Simulation summary

Ta₂N [P-31m], Arᵢ defect, another low site, Ar next to 6 Ta and 8 N, 2.16 Å from the nearest ideal Ta site; r²SCAN; ħω_min of the three Ar normal modes (frozen host) 29 meV; Ar vibrational energy ħω (middle of three modes, frozen host lattice) 29 meV; ħω_max of the three Ar modes (fixed host) 43 meV
TaN [P-6m2], Ar migration by the interstitial mechanism, at rest Ar takes a site of N and pushes that atom out, at the highest saddle for diffusion along [001], Ar next to 3 N and 6 Ta; r²SCAN; lower Ar vibrational frequency ħω normal to the jump path in a rigid host lattice 63 meV; higher vibrational energy ħω of Ar perpendicular to the migration path (host atoms fixed) 63 meV
Co [Fm-3m], Arᵢ defect, ferromagnetic, most stable site, Ar next to 4 Co; RPBE; ħω_min of the three Ar normal modes (frozen host) 42 meV; Ar vibrational energy ħω (middle of three modes, frozen host lattice) 42 meV; ħω_max of the three Ar modes (fixed host) 42 meV
TiSi [Pnma], Ar trapped at a vacancy of Ti, Ar next to 7 Si and 4 Ti; r²SCAN; ħω_min of the three Ar normal modes (frozen host) 22 meV; Ar vibrational energy ħω (middle of three modes, frozen host lattice) 22 meV; ħω_max of the three Ar modes (fixed host) 36 meV